Calculated properties

Crystal; Symmetry; Case; Method; Remark; Maximum zone-center phonon frequency (no LO-TO splitting) [cm-1]
CdI2-type PtSe2; -; -; DFT-LDA; without LO-TO splitting; 222
Ti3InN; Pm-3m; +2.25% uniaxial strain along [110]; vdW-DF-cx; without LO-TO splitting; 625
Li2AgAl; Fm-3m; on the lattice of Li2AgSn; DFT-LDA; without LO-TO splitting; 363
Ca2CuO2Br2; -; sheet, +2.4% biaxial strain in its plane; PET-OMAD-S (machine-learned potential); without LO-TO splitting; 543